{"compound": "NbMo3S8", "space_group": "Pmm2", "system": "strained +1.5% in shear between [100] and [001]", "method": "PBE+D3(BJ)", "DOS near EF (about ±0.4 eV) [states/eV per atom]": 0.241, "strain energy Es [meV atom⁻¹]": 0.975, "stress in shear [GPa]": 1.216}